Computed values

SrBiVO$_{5}$ in P$\bar{1}$, Cl$_\text{O}$ (site 3 of 5), 1 in 20 by MS1 (remark: doubtful: it includes the strain energy of another functional's geometry) => energy of substitution 2.55 eV
LaZn5Ga7 in C2, neutral Ga vacancy (next to 5 Ga, 2 La and 5 Zn), 26-atom cell by PBEsol => density of states within about 0.4 eV of the Fermi energy 0.350 states/eV per atom
(010)-oriented ScTaCo$_{2}$Bi$_{2}$ surface in Pmn2$_{1}$, 8.6 Å film by HSE06 => calculated minimum direct energy gap 0.556 eV
HfGe$_{2}$Si$_{3}$N$_{8}$ in C2/m, V$_\text{N}^{×}$ (next to 2 Ge and 2 Si), 56-atom cell, from the pure elements by HSE06 (remark: doubtful: it includes the strain energy of another functional's geometry) => defect formation enthalpy ΔH$_{f}$ 3.99 eV
4H-elemental silver in P6$_{3}$/mmc, Mo$_\text{Ag}$ (site 1 of 2), 1 in 36 by r²SCAN (remark: doubtful) => total spin magnetic moment of the cell 3.412 μB, maximum site-projected spin moment 2.987 μB
ordered CsKSn$_{0.5}$Ge$_{0.5}$F$_{6}$ in C2 by SevenNet-l3i5 (machine-learned potential) => B$_{0}$ 16 GPa
BiSbTe$_{2}$Se, nanosheet by LAK (remark: doubtful) => ionization potential (IP) 5.36 eV
(11$\bar{2}$0)-oriented RaGaAs surface in P3m1, 6.5 Å film by HSE06 => calculated band gap E$_{g}$ 0.59 eV
Zn2SnO4 in Cmmm, (110) surface, 9.6 Å film by LDA => ionization potential (IP) 7.03 eV [experiment: Zn2SnO4 (Fd-3m): ionisation energy 7.94 eV]
CaS$_{2}$C$_{2}$O$_{6}$F$_{6}$ in R$\bar{3}$, nanosheet, 2 layers by rVV10 => CBM depth below vacuum 1.78 eV
orthorhombic ZnGeN2 in Pna21, V substituting for Ge, 1 in 8 by B3PW91 => calculated HOMO-LUMO gap 2.653 eV, total spin magnetic moment of the cell 1 μB, maximum site-projected spin moment 0.964 μB
ScTiAg4 in P4/mmm, (110) surface, 9.7 Å film by PBEsol => vacuum work function 4.27 eV
(100)-oriented VPd$_{2}$NiGe$_{2}$ surface in P2$_{1}$/m, 18.6 Å film by optPBE-vdW => density of states within about 0.2 eV of the Fermi energy 0.671 states/eV per atom
Cs$_{2}$CaCd$_{2}$O$_{4}$ in C2/m, N$_\text{O}$ (6-fold site), 1 in 12 by r2SCAN+D3(BJ) => energy of substitution 4.79 eV
Mg3BN3 in P63/mmc, Cu substituting for B, 1 in 6 by HSE06 => cell length a 3.542 angstrom, lattice constant c 16.21 angstrom, average distance from the impurity site to the 2 nearest atoms 1.729 angstrom, volume change per atom 1.657 %
HfMn$_{4}$Al in F$\bar{4}$3m, V$_\text{Hf}^{×}$, 24-atom cell by PBEsol => average outward displacement of the defect's nearest neighbors -0.056 angstrom, largest displacement magnitude among host-lattice atoms 0.132 angstrom
(110)-oriented Ti$_{3}$CrRu$_{4}$ surface in P4/mmm, 4.3 Å film by PET-OMat-S (machine-learned potential) => specific surface energy 2.31 J/m^2
AgSn$_{2}$As$_{3}$ in Cc, In$_\text{Sn}$ (site 2 of 2), 1 in 12 by LDA (remark: doubtful: it includes the strain energy of another functional's geometry) => energy of substitution -0.15 eV
Na$_{2}$AcYS$_{4}$ in P2/m, As$_\text{S}$ (next to 2 Ac, 3 Na and 1 Y), 1 in 16 by DD-r2SCANH (remark: doubtful: differences from other cells or methods may come from unequal k-meshes, smearings or other settings) => maximum site-projected spin moment 0.362 μB
ordered RbAlSe$_{0.5}$S$_{1.5}$ in Pm by HSE06 => theoretical density 2.493 g/cm^3, mean distance to the closest neighbouring atom 2.557 angstrom, cell length a 7.165 angstrom, cell parameter along the b axis 5.864 angstrom, lattice constant c 7.276 angstrom, angle between the a and c axes of the conventional cell 119.4 degrees
TiMoS$_{2}$Te$_{2}$ in P$\bar{6}$m2 by r2SCAN+D3(BJ) => density of states within about 0.4 eV of the Fermi energy 0.591 states/eV per atom, spin polarisation near the Fermi level 10.32 %, maximum site-projected spin moment 0.130 μB
(101)-oriented WRu$_{5}$Al$_{4}$ surface in P4/mmm, 11.7 Å film by r²SCAN => vacuum work function 3.99 eV
La$_{3}$Pd$_{2}$Si$_{2}$N$_{3}$ in I4/mmm, Ga$_\text{Si}$, 1 in 10 by HSE06 => density of states within about 0.4 eV of the Fermi energy 0.265 states/eV per atom
(010)-oriented TiNbRu$_{3}$Al surface in Amm2, 8.6 Å film by r²SCAN => vacuum work function 4.61 eV